DFT results

TiTaCAs (space group P-6m2, No. 187) by DFT (r2SCAN) -> ρλ product along the least favorable axis 44.8 ×10⁻¹⁶ Ω m²
cubic BaZrO3 (space group Pm-3m) by r²SCAN+SOC -> spin-orbit split-off energy 0.017 eV, SOC-induced valence-band spin splitting 0.00 meV, k-linear spin-splitting coefficient of the valence band 0.00 eV Å, conduction-band split-off energy 0.083 eV, conduction-electron spin splitting 0.00 meV
VMo5B4 (space group P4/m, No. 83) by DFT (r2SCAN) -> electronic density of states at the Fermi level N(EF) 0.44 per eV per atom
CaRhTeO6 (space group P-31c, No. 163) by DFT (r2SCAN) -> NV (300 K) 2.4e+20 cm^-3, separation of the two highest valence bands in the VBM spin channel 0.00 eV, splitting between the highest spin-up and highest spin-down valence states 0.21 eV
Sr2MgAg4Ge3 (space group P-4m2, No. 115) by DFT (r2SCAN) -> absolute value of the nuclear quadrupole coupling constant of magnesium 2.84 MHz, highest ν_NQR(Mg) 0.851 MHz
CaFe2Cl8 (space group C2/c) by r²SCAN+U+rVV10 -> hole eff. mass (21° from ab-plane normal) 4.9 m0, hole effective mass along the b axis 8.7 m0, hole effective mass along a direction 2° from [10−1] 23 m0
Li3Ni(BO3)2 (space group P-1, No. 2) by r²SCAN+U shifted to the HSE06 gap -> refractive index n (λ → ∞) 1.83, optical permittivity ε_opt 3.34, optical constant n at 589 nm 1.94, long-wavelength birefringence 0.290, birefringence at 589 nm 0.416, Abbe number Vd 7.0
C28H20N6 (space group P-1) by r²SCAN+rVV10 -> CBM effective mass 5.50 m0
Ti5WC5 (space group C2/m, No. 12) by DFT (r2SCAN) -> σ_abs/V for a small spherical nanoparticle in water at λ = 400–700 nm 15 μm²/μm³, σ_abs/V for a small spherical nanoparticle in water at λ = 700–1350 nm 5.2 μm²/μm³
Ti6VIn (space group R-3m, No. 166) by DFT (r2SCAN) -> ε′(633 nm) 6.0, ε2 at 633 nm 21
Pd9Pt2Au (space group P4/mmm, No. 123) by DFT (r2SCAN) -> Pd 4d PDOS at EF (states/eV/Pd atom) 1.56, Pt 5d PDOS at EF (states/eV/Pt atom) 1.80, Au 5d PDOS at EF (states/eV/Au atom) 0.43
AlB2-type CaGa2 by DFT (r2SCAN) -> K0 50 GPa
TiRhIr2 (space group P4/mmm) by DFT (r2SCAN) -> ε′(633 nm) 17, ε2 at 633 nm 42
La8Ni2Rh (space group C2/m) by DFT (r2SCAN) -> La 5d PDOS at EF (states/eV/La atom) 0.90, La 4f PDOS at EF (states/eV/La atom) 0.096, Rh 4d PDOS at EF (states/eV/Rh atom) 0.16, Ni 3d PDOS at EF (states/eV/Ni atom) 0.22
TaNiTe2 (space group Pmna, No. 53) by r²SCAN+rVV10 -> unscreened free-electron (Drude) plasma energy 2.01 eV, smallest principal value of unscreened ħω_p 1.13 eV, αs (opaque sample) 58 %, visible light transmittance of a 10 nm film 32 %, mean imaginary part of the interband dielectric function from 800 to 2500 nm 11
Li2FeP2O7 (space group C2/c, No. 15) by r²SCAN+U shifted to the HSE06 gap -> direct absorption onset at α = 1 μm⁻¹ 5.73 eV, computed absorption threshold measured from the band-gap energy 1.42 eV, direct absorption onset at α = 10 μm⁻¹ 6.75 eV, α at 589 nm (direct transitions only) 0.00 per μm, ideal solar cell efficiency for a 0.5 μm thick absorber with direct absorption only 0.0 %
Ca3AgAl3Si2 (space group P-62m, No. 189) by DFT (r2SCAN) -> Bader partial charge averaged over Ca sites 1.33 e, Bader partial charge averaged over Ag sites -1.85 e, Bader partial charge averaged over Al sites 0.76 e, Bader partial charge averaged over Si sites -2.21 e
SrMgZn2Ga2 (space group P-3m1, No. 164) by DFT (r2SCAN) -> ρλ product along the least favorable axis 19.7 ×10⁻¹⁶ Ω m²
ordered Ba0.8Sr0.2S (space group Immm, No. 71) by r²SCAN+SOC -> r2SCAN gap with SOC 2.55 eV
NaBCl4 (space group I-42m, No. 121) by r²SCAN shifted to the HSE06 gap -> refractive index for 589 nm light polarised normal to the c axis 1.65, refractive index n in the crystallographic c direction at λ = 589 nm 1.66
SrMg4Pt (space group Pmma, No. 51) by DFT (r2SCAN) -> CIE 1976 lightness 86, a* coordinate in CIELAB color space -2, b* coordinate in CIELAB colour space 2, CIELAB chroma C* 3
ZrRhCu (space group Cmcm, No. 63) by DFT (r2SCAN) -> σ_abs/V for a small spherical nanoparticle in water at λ = 400–700 nm 13 μm²/μm³, σ_abs/V for a small spherical nanoparticle in water at λ = 700–1350 nm 5.5 μm²/μm³
Cr3TeI7 (space group P3m1, No. 156) by r²SCAN+U+rVV10 -> average atomic basin volume of chromium from Bader analysis 12.0 Å³, average atomic basin volume of tellurium from Bader analysis 37.8 Å³, average atomic basin volume of iodine from Bader analysis 40.8 Å³
Zr3VF15 (space group R-3c) by r²SCAN+U -> Bader partial charge averaged over Zr sites 2.95 e, Bader partial charge averaged over V sites 2.18 e, Bader partial charge averaged over F sites -0.73 e